Computed values

1. tetragonal CaY<sub>2</sub>O<sub>2</sub> (calcium yttrium oxide) (I4/mmm): r²SCAN+rVV10 shear modulus 25 GPa, modulus of elasticity 64 GPa
2. Ba3CoO5 (I4/mcm): r2SCAN shear modulus 38 GPa, modulus of elasticity 98 GPa
3. In7V8ReO32 (C2/m): r2SCAN shear modulus 45 GPa, modulus of elasticity 117 GPa
4. hexagonal BaCuSb (barium copper antimonide) (P6<sub>3</sub>/mmc): r2SCAN shear modulus 33 GPa, modulus of elasticity 80 GPa
5. K2TlGdI6 (C2): r2SCAN shear modulus 4 GPa, modulus of elasticity 10 GPa
6. L12 Al<sub>3</sub>Lu: r2SCAN shear modulus 76 GPa, modulus of elasticity 178 GPa
7. cubic intermetallic AcNi<sub>2</sub> (Fd-3m): r2SCAN shear modulus 24 GPa, modulus of elasticity 67 GPa
8. tetragonal intermetallic Ta<sub>2</sub>ZnGa<sub>2</sub>Al<sub>3</sub> (P-4m2): r2SCAN shear modulus 105 GPa, modulus of elasticity 252 GPa
9. orthorhombic CdZr<sub>6</sub>N<sub>4</sub> (cadmium zirconium nitride) (Cmcm): r2SCAN shear modulus 100 GPa, modulus of elasticity 254 GPa
10. cubic PaGe<sub>3</sub> (protactinium germanide) (Pm-3m): r²SCAN+rVV10 shear modulus 64 GPa, modulus of elasticity 162 GPa
11. monoclinic GeNa<sub>2</sub>O<sub>4</sub>Zn (Pc): r²SCAN+rVV10 shear modulus 28 GPa, modulus of elasticity 76 GPa
12. cubic spinel CaFe<sub>2</sub>O<sub>4</sub>: r²SCAN+U shear modulus 39 GPa, modulus of elasticity 108 GPa
13. La3PdSb2 (Pnma): r2SCAN shear modulus 27 GPa, modulus of elasticity 72 GPa
14. Ta3GeC2 (P63/mmc): r2SCAN shear modulus 114 GPa, modulus of elasticity 297 GPa
15. Pb2Ti3O8 (C2/m): r2SCAN shear modulus 38 GPa, modulus of elasticity 97 GPa
16. monoclinic C<sub>2</sub>Hf<sub>3</sub>O (C2/m): r2SCAN shear modulus 161 GPa, modulus of elasticity 391 GPa
17. tetragonal intermetallic Pt<sub>2</sub>CuZn (P4/mmm): r2SCAN shear modulus 66 GPa, modulus of elasticity 178 GPa
18. cubic intermetallic CaSn<sub>3</sub> (Pm-3m): r²SCAN+rVV10 shear modulus 28 GPa, modulus of elasticity 71 GPa
19. BaFeF4 (Cmc21): r²SCAN+U shear modulus 24 GPa, modulus of elasticity 64 GPa
20. hexagonal NaHf<sub>3</sub>N<sub>4</sub> (sodium hafnium nitride) (P6<sub>3</sub>/mmc): r2SCAN shear modulus 99 GPa, modulus of elasticity 247 GPa
21. monoclinic V<sub>5</sub>Ru<sub>6</sub>Ge (vanadium ruthenium germanide) (P2/m): r2SCAN shear modulus 107 GPa, modulus of elasticity 281 GPa
22. tetragonal Hf<sub>2</sub>TiSi<sub>2</sub> (hafnium titanium silicide) (P4/mbm): r2SCAN shear modulus 108 GPa, modulus of elasticity 261 GPa
23. Rb2Au3 (Immm): r2SCAN shear modulus 16 GPa, modulus of elasticity 41 GPa
24. LiAlSe2 (Pna2_1, orthorhombic): r2SCAN shear modulus 20 GPa, modulus of elasticity 51 GPa